Computed values

We ran r²SCAN with semicore states on an O atom (bonded to 4 In at 2.12 to 2.44 Å) in amorphous indium gallium oxide with an atomic In:Ga ratio of 3:1 (defect-free quenched configuration #4) (remark: such values missed their lab check; a learned potential made the glass) and found that its ¹⁷O NMR quadrupolar coupling parameter C_Q is -1.99 MHz. When the gas-phase dissociative ionization e⁻ + AlMe2Cl → AlMe2⁺ + Cl + 2 e⁻ is calculated with PBE0-D3(BJ)//ωB97X-D3(BJ) (remark: not checked against measurements), the thermochemical threshold at 0 K is 11.35 eV. When gaseous TiCl2(NH2)⁻ (triplet, anion of: amidodichlorotitanium) is calculated with ωB97X-D3(BJ), the distance from central Ti to ligand Cl is 2.366 Å, the titanium–nitrogen distance is 1.987 Å, the Cl-Ti-Cl bond angle is 126 ° and the bond angle ∠(Cl–Ti–N) is 117 °. We ran optB88-vdW//r²SCAN+rVV10 on the reaction BuPO3H2 → PC4H10O3* + H* (BuPO3H2 = butylphosphonic acid) on AlN(0001) with 75% of the surface Al atoms bearing NH₂ and 25% bearing NH₃ (slab cell with a surface area of 1.00 nm²) (remark: not checked against measurements; the polar slab has an unscreened field) and found that its reaction energy before product desorption, relative to the separated reactants is -1.62 eV. When a shorted metal-ferroelectric-metal structure of Pca2_1 Hf₀.₅Zr₀.₅O₂(001) with W(110) as top and bottom electrodes (monodomain layer 8 cation planes thick, ordered cation sublattice, abrupt junctions, bcc W strained to be commensurate with the layer, P measured from cubic fluorite, O-rich upper interface (1/2 extra per outermost cation), polarized away from it) is calculated with TASK on r²SCAN+rVV10 geometries (remark: the same calculation in HSE06 missed its lab check), the EC − EF at the interface that the polarisation points away from is 2.07 eV, the electron barrier Φe at the interface with positive bound polarization charge is 2.27 eV, the hole Schottky barrier height with polarization pointing away from the interface is 3.27 eV and the Φp (P pointing toward the interface) is 3.07 eV. When solid C17H45GeN3Si4 (SMILES CC(C)(C)C1=[N+]([Si](C)(C)C)[Ge-]([N]([Si](C)(C)C)[Si](C)(C)C)[N]1[Si](C)(C)C) (P21/c phase, molecular solid, 4 formula units in each primitive cell) is calculated with r²SCAN-D4//rev-vdW-DF2 (remark: the same calculation in rev-vdW-DF2 missed its lab check on differences between like compounds), the static sublimation energy without vibrational contributions is 116.3 kJ/mol, the sublimation enthalpy at 298 K, estimated as the static lattice energy magnitude minus 2RT is 111.4 kJ/mol and the D4 dispersion correction to the static sublimation energy is 88.5 kJ/mol. When the reaction Ni(CH2CHCH2)(Cp)* + H* → Ni(Cp)* + CH3CHCH2* on Si-terminated NiSi2(111) is calculated with optB88-vdW//rev-vdW-DF2 (remark: this method puts whole depositions too far uphill), the ΔE_rxn (species adsorbed separately) is -1.33 eV. When a surface Si atom (bonded to 3 O, and to O of the adsorbate; 1.1 Å below the adsorbate-free surface's top heavy atom) beside reacted acetylacetone (enol) (turned into C6H11O2 (with CH3 from the slab, on Si)) on CH₃-functionalized a-SiO₂ with 4.1 Si-CH₃ sites per nm² (0.69 nm⁻² coverage) is calculated with r²SCAN+rVV10 (remark: one small patch, and a learned potential made the glass; other products may be lower), the distance from Si to its nearest bonded O neighbour is 1.62 Å, the longest Si–O bond length is 1.64 Å and the Si–O(ads) bond length is 1.61 Å. When the gas-phase reaction Hf(tBu)Cl3 → HfCl3 + tBu is calculated with a collision-limit estimate on ωB97M-V//PBE0-D3(BJ) (remark: not checked against measurements), the log10 of the upper-bound first-order rate constant (s⁻¹) in the high-pressure limit at 200 °C is -11.0, the log10 of the upper-bound first-order rate constant (s⁻¹) in the high-pressure limit at 300 °C is -5.7 and the log10 of the upper-bound first-order rate constant (s⁻¹) in the high-pressure limit at 400 °C is -1.9. We ran RPBE//rev-vdW-DF2 on formation of cyclo[CH₂CH₂CH₂CH₂CH]* and H* from cyclo[CH₂CH₂CH₂CH₂CH₂]* on the HfN(100) facet with Hf/N termination (remark: the program warned about an electronic state) and found that its ETS relative to the gas-phase reactant is 1.64 eV. We ran r2SCAN meta-GGA on cubic cadmium(II) telluride [F-43m] (tensile loading in the [110] direction, uniaxial stress state) and found that its lateral strain ε_lat normal to the plane containing the load axis and [001] at 26.2% longitudinal tensile strain is 1.3 % and its lateral strain ε_lat normal to the plane containing the load axis and [001] at 27.5% longitudinal tensile strain is 1.0 %. When the reaction Ru(cyclo[CCHCHCHCH])* → Ru* + cyclo[CCHCHCHCH]* on Ru/Si-terminated CsCl-type RuSi(110) is calculated with rev-vdW-DF2 (remark: this method missed its lab check; no saddle, and the path may rise further), the energy barrier of the proposed pathway from the adsorbed reactant is 1.74 eV.